Simulation summary

Within r2SCAN with spin–orbit coupling, holes in SnB4O7 in Pmn21 is found to have a largest ratio of power factor to scattering time at 300 K of 5.7 ×10¹⁰ W/(m K² s), a largest ratio of power factor to scattering time at 600 K of 19 ×10¹⁰ W/(m K² s) and a largest ratio of power factor to scattering time at 900 K of 32 ×10¹⁰ W/(m K² s).
Electron carriers in tetragonal magnesium mercury selenide (Mg3Hg2Se5) in I-4m2, No. 119 was studied in HSE06 with spin–orbit coupling, where its largest ratio of power factor to scattering time at 300 K equals 1.6 ×10¹⁰ W/(m K² s), its largest ratio of power factor to scattering time at 600 K equals 4.1 ×10¹⁰ W/(m K² s) and its largest ratio of power factor to scattering time at 900 K equals 6.9 ×10¹⁰ W/(m K² s).
Within HSE06 with spin–orbit coupling, holes in tetragonal magnesium cadmium sulfide (Mg4CdS5) in I-4m2, No. 119 is found to have a largest ratio of power factor to scattering time at 300 K of 15 ×10¹⁰ W/(m K² s), a largest ratio of power factor to scattering time at 600 K of 30 ×10¹⁰ W/(m K² s) and a largest ratio of power factor to scattering time at 900 K of 41 ×10¹⁰ W/(m K² s).
Within r2SCAN with spin–orbit coupling, holes in rhombohedral indium fluoride (InF3) in R-3c, No. 167 (remark: The holes are so heavy that they may hop rather than move in bands, which the calculation assumes) is found to have a largest ratio of power factor to scattering time at 300 K of 20 ×10¹⁰ W/(m K² s), a largest ratio of power factor to scattering time at 600 K of 21 ×10¹⁰ W/(m K² s) and a largest ratio of power factor to scattering time at 900 K of 19 ×10¹⁰ W/(m K² s).
Holes in cubic Cu3AsS4 in P-43m, No. 215 was studied in r2SCAN with spin–orbit coupling (remark: The undoped crystal's own electrons and holes change the coefficient by 10 μV/K or more up to 10²¹ per cm³ at 300 K, up to 10²¹ at 600 K and up to 10²¹ at 900 K, and the second set's often at heavier doping and lower temperature too. Those values hang on the overlap, and on giving electrons and holes the same relaxation time. r2SCAN can close a real gap. HSE06 gives these bands no gap), where its largest ratio of power factor to scattering time at 300 K equals 5.1 ×10¹⁰ W/(m K² s), its largest ratio of power factor to scattering time at 600 K equals 17 ×10¹⁰ W/(m K² s) and its largest ratio of power factor to scattering time at 900 K equals 26 ×10¹⁰ W/(m K² s).
Holes in orthorhombic zinc indium tantalum nitride (Zn2InTaN4) in Pmn21, No. 31 was studied in HSE06 with spin–orbit coupling, where its highest power factor normalised by the relaxation time at 300 K with a Seebeck coefficient of magnitude no less than 100 microvolts per K equals 4.4 ×10¹⁰ W/(m K² s).
Within r2SCAN with spin–orbit coupling, holes in monoclinic iridium bismuth arsenide (IrBiAs) in P21/c, No. 14 (remark: The undoped crystal's own electrons and holes change the coefficient by 10 μV/K or more up to 10¹⁸ per cm³ at 300 K, up to 10²⁰ at 600 K and up to 10²⁰ at 900 K, and the second set's often at heavier doping and lower temperature too. Those values hang on the gap, and on giving electrons and holes the same relaxation time. r2SCAN usually makes a gap too narrow. HSE06 gives these bands a gap of 0.35 eV) is found to have a highest power factor normalised by the relaxation time at 300 K with a Seebeck coefficient of magnitude no less than 100 microvolts per K of 12 ×10¹⁰ W/(m K² s).
Holes in tetragonal strontium calcium bismuth oxide (Sr2Ca2Bi2O) in I4/mmm, No. 139 was studied in r2SCAN with spin–orbit coupling (remark: The undoped crystal's own electrons and holes change the coefficient by 10 μV/K or more up to 10¹⁸ per cm³ at 900 K, and the second set's often at heavier doping and lower temperature too. Those values hang on the gap, and on giving electrons and holes the same relaxation time. r2SCAN usually makes a gap too narrow. HSE06 gives these bands a gap of 0.76 eV), where its largest ratio of power factor to scattering time at 300 K equals 5.0 ×10¹⁰ W/(m K² s), its largest ratio of power factor to scattering time at 600 K equals 13 ×10¹⁰ W/(m K² s) and its largest ratio of power factor to scattering time at 900 K equals 20 ×10¹⁰ W/(m K² s).